interstitial H in amorphous InGaZnO4, mean over 8 sites with 1 In + 1 Ga + 1 Zn around the hydroxyl's O, Fermi level at the conduction band minimum, against ½H2 by HSE06 (remark: a learned potential made the glass; not checked against measurements) => ΔE_f (charge +1) -0.64 eV
Co(CH3C(O)CHC(CH2)O)(acac)2 adsorbed on Co/Si-terminated CoSi(100), acac: acetylacetonate by r2SCAN+rVV10//rev-vdW-DF2 (remark: the same calculation in rev-vdW-DF2 missed its lab check; the slab's lower magnetic state isn't used) => reaction energy to form it from solid cobalt and gaseous CH₄, H₂O and H₂ 14.40 eV
a-InGaZnO (In:Ga:Zn = 2:1:2) with one O atom replaced by N, O site coordinated by one Ga (1.94 Å), two Zn (1.98, 1.99 Å) and one In (2.22 Å) in the pristine host, Fermi level at CBM, relative to ½N₂ and ½O₂ by HSE06 (relaxed in HSE06) (remark: a learned potential made the glass; not checked against measurements, and a related check on crystals missed; one site in one model; includes a lasting rearrangement of the glass) => ΔE_f (charge +1) 5.44 eV, ΔE_f (charge 0) 4.92 eV
SiN(CH₃)₂ adsorbed on the (10-12) facet of TaSi₂ with Si as the terminating layer by rev-vdW-DF2 (remark: this method missed its lab check) => E_f (vs. CH₄(g), NH₃(g), SiH₄(g), H₂(g)) 0.47 eV
N(CH₃)₂ adsorbed on the mixed aluminum/nickel-terminated (110) face of NiAl already covered with 7.5 chlorine atoms per square nanometer, in-plane cell area 0.94 nm² by optB88-vdW//rev-vdW-DF2 (remark: the same calculation in rev-vdW-DF2 missed its lab check on clean surfaces) => formation energy relative to CH₄(g), NH₃(g) and H₂(g) 1.53 eV, adsorption energy difference from the bare surface (positive if weaker) 0.19 eV
Si-terminated Mo₅Si₃(110) slab carrying adsorbed Mo(CH₃C(CH₂)(CH₃)N) by optB88-vdW//rev-vdW-DF2 (remark: the same calculation in rev-vdW-DF2 missed its lab check) => reaction energy to form it from solid molybdenum and gaseous CH₄, NH₃ and H₂ 3.15 eV
CCHC/Ir(211) adsorption system by r2SCAN+rVV10//rev-vdW-DF2 (remark: the same calculation in rev-vdW-DF2 missed its lab check) => formation energy w.r.t. CH₄(g) + H₂(g) 3.42 eV
a-InGaZnO (In:Ga:Zn = 1:2:1) with one O atom replaced by F, O site, host distances d(O–Ga) = 1.84, 1.93 Å, d(O–In) = 2.10 Å, d(O–Zn) = 2.30 Å, E_F = E_CBM, μ = ½E(F₂) and ½E(O₂) by DD-PBE0 (remark: a learned potential made the glass; not checked against measurements; one site in one model) => ΔE_f (charge +1) 0.00 eV, ΔE_f (charge -1) -0.27 eV
RhCl adsorbed on Rh(111) precovered with 6.0 Cl per nm², 1.01 nm² cell by optB88-vdW//rev-vdW-DF2 (remark: the same calculation in rev-vdW-DF2 missed its lab check on clean surfaces; an adsorbed state may be short-lived) => ΔE_f (vs. Rh(s), HCl(g), H₂(g)) 0.87 eV, adsorption energy difference from the bare surface (positive if weaker) 0.74 eV
Al(CH3)Br adsorbed on Mo(111) by r2SCAN+rVV10//rev-vdW-DF2 (remark: the same calculation in rev-vdW-DF2 missed its lab check) => reaction energy to form it from solid aluminum and gaseous HBr, CH₄ and H₂ -3.52 eV
adsorbed Mo(HCl)N on β-phase Mo₂N(001) with a mixed Mo–N termination by rev-vdW-DF2 (remark: this method missed its lab check; some starts fell apart, so it may be short-lived) => reaction energy to form it from solid molybdenum and gaseous HCl, NH₃ and H₂ 0.62 eV
Ni(EtCp) adsorbed on Si-terminated NiSi2(111) by r2SCAN+rVV10//rev-vdW-DF2 (remark: the same calculation in rev-vdW-DF2 missed its lab check) => ΔE_f (vs. Ni(s), CH₄(g), H₂(g)) 6.34 eV
BOC(CH₃)(CHC(CH₃)(O)) adsorbate on Ru(10-11) by RPBE//rev-vdW-DF2 (remark: the same calculation in rev-vdW-DF2 missed its lab check) => E_f (vs. BH₃(g), H₂O(g), CH₄(g), H₂(g)) 3.85 eV
an N vacancy near the interface of Si3N4 on the polar faces of GaN, 3.7 Å into the amorphous Si3N4 from interface 1, the Ga face, (0001), of GaN against Si3N4, at a site bonded to 3 Si, Fermi level at the VBM of GaN, against N2 molecules by HSE06 (remark: one site in one model; includes a wider rearrangement of the stack; not checked against measurements) => ΔE_f, charge state +1 -1.84 eV
Si-terminated NbSi₂(10-12) slab with adsorbed cyclo[CH₂CH₂CH₂CH₂CH] by rev-vdW-DF2 (remark: this method missed its lab check) => formation energy w.r.t. CH₄(g) + H₂(g) 3.07 eV
O-site Cl dopant in a-Ga₂O₃, O position with first-shell Ga at 1.81, 1.89, 1.90 Å in the undefected host, E_F at the CB minimum, (1/2)Cl₂ and (1/2)O₂ as energy references by DD-PBE0 (remark: a learned potential made the glass; not checked against measurements; one site in one model) => ΔE_f (charge +1) 3.96 eV